DFT results

[SevenNet-l3i5+D3(BJ) (machine-learned potential)] C18H14O2S2 [P-1, No. 2]: formation energy = -0.1 eV per atom
[r2SCAN+D3(BJ)] C2H6Cd [P21/c, No. 14]: formation energy = 0.0 eV per atom
[TM] Nb2Fe2In [P4/mbm] (remark: doubtful: it includes the strain energy of another functional's geometry): formation energy = 0.0 eV per atom
[OFR2] ClNSr2 [Fd-3m, No. 227] (remark: doubtful: it includes the strain energy of another functional's geometry): formation energy = -1.6 eV per atom
[BEEF-vdW] AsCa3Hg2P3 [Cm, No. 8]: formation energy = -0.6 eV per atom
[GGA-PBEsol] ferruccite (NaBF4) [Cmcm]: formation energy = -3.0 eV per atom; vs experiment: formation enthalpy = -1844.7 kJ/mol (298 K)
[RPA@r2SCAN] RuV [Imma, No. 74]: formation energy = -0.2 eV per atom
[RPA@r2SCAN] Cu3Mg2Pd [R-3m, No. 166]: formation energy = -0.3 eV per atom